Calculated properties

Compound  Symmetry  Theory  Remark  Heat of formation [eV per atom]
Zn6Te5S  I222  MACE-MPA-0 (machine-learned potential)  -  -0.4
Au6 O7 Si2  C2/m, #12  r²SCAN+rVV10  doubtful: it includes the strain energy of another functional's geometry  -1.0
La1 Mg1 Ni2 P2  P-3m1, #164  OFR2  -  -0.9
La3 O2 Sn1  I4/mmm, #139  AM05  -  -2.2
Ga2 La3 Rh2 Zn1  Cm, #8  PET-OMat-S (machine-learned potential)  -  -0.6
Cu1 In2 Pd3  P3m1, #156  hybrid DFT (HSE06)  doubtful: it includes the strain energy of another functional's geometry  -0.3
Au4 Mn1 S4  I-42m, #121  MACE-MPA-0 (machine-learned potential)  -  0.0
Au1 Mo3  Pm-3n, #223  PET-OMat-S (machine-learned potential)  -  0.2